Computed values

the reaction CH3C(C)C(CH)CH3* + O* → CH3C(C)C(C)CH3* + OH* on Ru(10-11)
functional: harmonic transition-state theory on optB88-vdW//rev-vdW-DF2
remark: the same calculation in rev-vdW-DF2 missed its lab check on barriers
200 °C forward rate constant per site at unit coverages, log10(k/s⁻¹): -0.7
300 °C forward rate constant per site at unit coverages, log10(k/s⁻¹): 1.8
400 °C forward rate constant per site at unit coverages, log10(k/s⁻¹): 3.5
common logarithm of the rate constant of the back reaction in s⁻¹ per site, at 300 °C and unit coverages: 2.2

(101) surface of α-cristobalite SiO2 bearing 2.4 trimethylsiloxy and 2.4 OH groups per square nanometer, surface Si atom (bonded to O and 2 C, and to O of the adsorbate; 1.3 Å below the adsorbate-free surface's top heavy atom) beside reacted N2O (turned into CH3N2O (with CH3 from the slab, on Si)), at a coverage of 0.61/nm²
functional: r2SCAN on r2SCAN+rVV10 geometries
remark: one of several forms of this termination; other products may be lower
Q_Bader of Si (ground state): 2.99 e
Bader atomic charge q(Si) in the core-hole final state, hole charge counted: 2.53 e

tetragonal P42/nmc Hf0.75Zr0.25O2, fully relaxed Hf24Zr8O64 supercell, one special quasi-random structure
functional: DFT-LDA
remark: the same calculation in r2SCAN+rVV10 missed its lab check
energy above the polar orthorhombic phase (Pca2_1): 53.7 meV per formula unit

S-substituted InP (F-43m, 3.7% S occupancy on the P site, 7.3×10²⁰ cm⁻³), periodic impurity array (q = 0), undoped r2SCAN+rVV10 latt. params., w/o SOC
functional: TASK on r2SCAN geometries
remark: not checked against measurements; the band is ill-defined at some k-points; the Fermi level is uncertain; the sampled k-points may miss some valleys
Fermi level position with respect to the conduction band edge (EF − Ec): 0.843 eV

electron-induced loss of a singly charged fluorine cation from gas-phase ZrF2(OH)2 leaving neutral ZrF(OH)2 and 2 free electrons
functional: ωB97M-V//ωB97X-D3(BJ)
remark: not checked against measurements
0 K thermochemical threshold energy: 24.13 eV

a free-standing (111) film of 5 cation layers cut from polar orthorhombic (Pca21) ZrO2, polar axis c, bare
functional: r2SCAN+rVV10
remark: not checked against measurements; includes the effect of the field from its faces' net charge
surface excess energy per unit area relative to the parent crystal, averaged over both sides: 1.589 J m⁻²
ΔE vs. bulk monoclinic (P21/c): 488.6 meV per cation

amorphous InGaZnO4 (cooled at 270 K/ps), Ga atom (bonded to 4 O; 2.19 Å from the defect) at interstitial H (charge -1; as a hydroxyl; nearest metals Ga at 2.2 Å, In at 2.6 Å, In at 2.6 Å, Zn at 2.9 Å and In at 3.4 Å)
functional: r²SCAN
remark: such values missed their lab check; a learned potential made the glass; it may ionize in a larger cell; metals trap two of the electrons, and in HSE06 such forms are almost never as stable as charge +1; the sign means little, as η is near 1
⁷¹Ga quadrupolar coupling constant C_Q: -21.8 MHz
EFG asymmetry parameter η: 0.91

β-Si3N4, P_Si–O_i, q = 0, S = 1/2, approximate Cs symmetry
functional: PBEsol on HSE06 geometries
integrated spin density summed over all N sites: 0.97 electrons
integrated spin density summed over all O sites: 0.00 electrons
integrated spin density summed over all P sites: 0.00 electrons
integrated spin density summed over all Si sites: 0.03 electrons

Al_2 cluster adsorbed on Cu(100), lowest-lying isomer found, unreacted with the support
functional: RPBE
remark: the same calculation in r2SCAN+rVV10 missed its lab check
energy gain per atom on clustering of isolated adatoms (positive if clustering is favourable): 0.07 eV
energy cost of splitting off one atom as an isolated adatom: 0.15 eV
E_form per atom (vs. bulk metal): 0.05 eV
E_bind per atom, free-atom reference (positive = stable): 3.11 eV

ferroelectric orthorhombic HfO2, Sr_Hf center, lowest-energy configuration for each charge state
functional: r²SCAN
remark: not checked against measurements
algebraically smallest eigenvalue of Pij, the elastic dipole tensor, in the 0 charge state (positive if the crystal expands): 16.2 eV
intermediate eigenvalue of the elastic dipole tensor in charge state 0 (positive for lattice expansion): 18.6 eV
largest principal value of the elastic dipole tensor in charge state 0 (positive for lattice expansion): 25.8 eV

gas-phase reaction MoOF3 → MoOF2 + F
functional: PBE0-D3(BJ)
ΔH_rxn at 298 K: 442.9 kJ/mol
entropy change of the reaction at 298 K and 1 bar: 124 J/(mol K)

amorphous In-Zn oxide (In:Zn = 1:5), O atom (bonded to 1 In and 3 Zn; 3.75 Å from the defect) at interstitial H (charge -1; as a hydroxyl; nearest metals Zn at 2.3 Å, Zn at 2.3 Å, Zn at 2.6 Å, Zn at 2.7 Å and Zn at 2.9 Å)
functional: r²SCAN
remark: such values missed their lab check; a learned potential made the glass; it may ionize in a larger cell; metals trap two of the electrons, and in HSE06 such forms are almost never as stable as charge +1
nuclear quadrupole coupling constant C_Q of ¹⁷O: -2.00 MHz
EFG asymmetry parameter η: 0.30

amorphous HfF4, reaction HfCl* + F* + HCl(g) → HfCl2* + HF(g) at a top Hf atom (originally bonded to 6 F), lateral cell area of 1.39 nm²
functional: RPBE//r2SCAN+rVV10
remark: not checked against measurements; one site of one small amorphous model
reaction energy ΔE for taking up the ligand: 0.41 eV

polar-face SiO2/4H-SiC interface model 4, C atom (bonded to 1 C at 1.60 Å and 3 Si at 1.88 to 1.92 Å; 1.2 Å from the defect's centre; 1.3 Å into the 4H-SiC from the interface at the Si face (0001) of 4H-SiC) at a regular C-C bond with added H (charge -1; 0.5 Å into the 4H-SiC from the interface at the Si face (0001) of 4H-SiC) in a stack
functional: HSE
remark: one small model of the interface; the named bond stays whole, and another breaks
ground-state IAO charge of C: -0.81 e

third transition structure along the aqueous pathway for H3PO4-facilitated Si–N scission by water in silicon nitride modeled as a Si(NHSiH3)2F-NHSiH3 cluster, 3 further explicit waters, etchant at 1 mol/L, associative path; at this point: H transfer
functional: B3LYP-D4/C-PCM
r(Si–N_leaving): 1.800 Å
imaginary-mode frequency νi (magnitude): 910 cm⁻¹

cubic Al (Fm-3m, No. 225), free-standing 2.11 nm diameter [100] nanowire, 88 atoms/cell, 300 K, I ∥ wire axis
functional: PBEsol on rescaled r2SCAN geometries
remark: not checked against measurements; the k-mesh may miscount a channel
G_ball: 47.2 G₀
area-normalized ballistic conductance: 1.03 ×10¹⁵ S/m²
ratio of ballistic conductance per cross-sectional area to that of the bulk: 0.666
CRTA conductivity divided by the bulk value at identical τ: 0.534